Ru(tmm)(CO)3 adsorbed on Ru(0001) precovered with 3.1 tmm per nm², 1.59 nm² cell, tmm: trimethylenemethane
functional: rev-vdW-DF2
remark: this method missed its lab check on clean surfaces
adsorption energy (negative if bound): -0.47 eV

amorphous InGaZnO4 cooled from the melt at 270 K/ps, O atom (neighbours Ga at 1.82 Å (which has 4 O), Ga at 1.86 Å (4 O), Zn at 1.98 Å (5 O); 3.28 Å from the defect) at an O vacancy (charge 0; the missing O was bonded to 2 In and 2 Zn; nearest metals In at 1.4 Å, Zn at 2.0 Å, Zn at 2.0 Å, Zn at 3.3 Å and Ga at 3.3 Å)
functional: r2SCAN
remark: not checked against measurements; a learned potential made the glass; the structure isn't a minimum in HSE06; includes a lasting rearrangement of the glass; with the core hole its sign may differ
initial-state O 1s binding-energy shift (relative to its element's mean in the defect-free film): -0.25 eV
initial-state O 1s binding-energy shift (relative to the same atom without the defect): -0.61 eV

the second transition state in the aqueous cleavage of the Si-O bond of SiH-O at a corner of the cage Si4O6, whose other corners bear H (a cluster model of hydrogen silsesquioxane) by acid hydrolysis with H3O⁺, 3 further explicit waters, etchant at 1 mol/L, associative path; at this point: Si-O breaks and 2 H transfers
functional: B3LYP-D4/C-PCM
Si-O distance (bond to the leaving group): 1.943 Å
magnitude of the imaginary frequency: 562 cm-1

atomic P on the Al-terminated RuAl(100) surface, 1.4 P atoms/nm², most stable site
functional: rev-vdW-DF2
largest displacement of a host atom: 0.09 Å
strain energy of the host lattice: 0.16 eV

Ta4N3 in I4/mmm, W migration by the vacancy mechanism, an ordered alloy, on Ta's site, paired with a vacancy of Ta
functional: PBEsol on r2SCAN geometries
remark: not checked against measurements
solute-vacancy binding energy (positive if they attract): 0.09 eV

amorphous In-Ga-Zn oxide (In:Ga:Zn = 3:1:2), In atom (with a share of the trapped electrons; neighbours O at 2.07, 2.22 and 2.39 Å; nearest metal Zn at 2.75 Å; 1.7 Å from the defect) at an O vacancy (charge 0; the missing O was bonded to 1 In, 2 Ga and 1 Zn; nearest metals In at 1.7 Å, Ga at 2.0 Å, Zn at 2.1 Å, Ga at 2.2 Å and In at 3.7 Å)
functional: r2SCAN
remark: not checked against measurements; a learned potential made the glass; it may ionize in a larger cell; with the core hole its sign may differ
initial-state In 1s binding-energy shift (relative to its element's mean in the defect-free film): 0.16 eV
initial-state In 1s binding-energy shift (relative to the same atom without the defect): -0.05 eV

indium(III) phosphide (InP), As interstitial defect
functional: DD-RSH-CAM
remark: the guest may have taken a host atom's site
distance from the As atom to its nearest neighbour, P (charge +1): 2.49 Å
distance from the As atom to its nearest neighbour, In (charge 0): 2.55 Å

single Cu adatom on bare wurtzite ZnO(10-10), prior to any reaction with the substrate
functional: r2SCAN+rVV10
remark: this method missed its lab check
binding energy against the free atom (positive if bound): 2.10 eV

isolated slab of 6 cation layers cleaved from bulk rutile TiO2 (P42/mnm) along the (101) plane, unpassivated
functional: one-shot HSE06 on r2SCAN+rVV10 orbitals and geometries
remark: not checked against measurements; one-shot gaps come out too wide in this compound; the k-mesh can miss a band edge
electron affinity (from the bulk band edge, mean of both faces): 3.77 eV

amorphous HfO2 bearing 6.7 fluorine atoms per square nanometer, reaction aniline → NHPh* + H* (by N-H scission), A = 1.19 nm², P = 10 Pa
functional: transition-state theory on rev-vdW-DF2//r2SCAN+rVV10
remark: this method missed its lab check on sticking probabilities; includes a rearrangement of the surface; one patch of a glass that a learned potential made; the slab has a lower form; with estimated vibrations
Arrhenius activation energy of the reaction from the adsorbed state (250 °C): 1.21 eV
log10 of the rate constant of the reaction from the adsorbed state in s⁻¹ (250 °C): 0.9
log10 of the forward rate per site in s⁻¹, ignoring the reverse reaction (250 °C): -0.5

anatase TiO2 with 4 Al for Ti and 4 Ta for Ti in 8 formula units, lowest arrangement found, stress-free, space group P2/c, the ideal anatase cell's axes a ≤ b
functional: PBEsol on r2SCAN+rVV10 geometries
remark: this method missed its lab check
optical permittivity along a: 4.05
optical permittivity along b: 4.05
optical permittivity along c: 4.18

gaseous SeO2Br2, name: dibromodioxoselenium
functional: ωB97X-D3(BJ)
Hirshfeld charge on the Se atom: 0.59 e
Hirshfeld charge on each O atom: -0.31 e
Hirshfeld charge on each Br atom: 0.02 e